Calculated properties

- TaNi2Al (space group Fm-3m): SCAN atomic volume 13 A^3/atom
- Pd2AuIn3 (space group P-3m1): PBEsol atomic volume 18 A^3/atom